When a Si atom (bonded to F and 3 C) of intact adsorbed SiMe3F on bare Si(100) in the p(2×2) buckled-dimer reconstruction (coverage 0.85 per nm²) is calculated with r²SCAN ΔSCF on r²SCAN+rVV10 geometries (remark: not checked against measurements; at best metastable, as a reacted form is lower), the initial-state part of the Si 2p3/2 shift (relative to Si bonded to F and 3 C in gaseous SiMe3F) is 1.82 eV.
We ran r²SCAN ΔSCF on r²SCAN+rVV10 geometries on a Si atom (bonded to 4 C) of intact adsorbed SiMe4 on (2×2)-O_hcp/Ru(0001) at θ_O = 0.25 (coverage 0.99 per nm²) (remark: not checked against measurements) and found that its initial-state part of the Si 2p3/2 shift (relative to Si bonded to 4 C in gaseous SiMe4, after adding the adsorbate-free surface's work function) is 1.01 eV.
When a Si atom (bonded to 3 C and Cl) of intact adsorbed SiMe3Cl on bare W(110) (coverage 0.88 per nm²) is calculated with r²SCAN ΔSCF on r²SCAN+rVV10 geometries (remark: not checked against measurements; at best metastable, as a reacted form is lower), the initial-state part of the Si 2p3/2 shift (relative to Si bonded to 3 C and Cl in gaseous SiMe3Cl, after adding the adsorbate-free surface's work function) is 1.45 eV.
We ran r²SCAN ΔSCF on r²SCAN+rVV10 geometries on a Si atom (bonded to N and 3 C; one of 2 alike) of intact adsorbed SiMe3(NHSiMe3) on bare C54-TiSi2(001) (coverage 0.64 per nm²) (remark: not checked against measurements; the thin slab distorts; the surface is metastable, as it has a lower form; a bond of the surface opens) and found that its initial-state part of the Si 2p3/2 shift (relative to Si bonded to N and 3 C in gaseous SiMe3(NHSiMe3), after adding the adsorbate-free surface's work function) is 0.94 eV.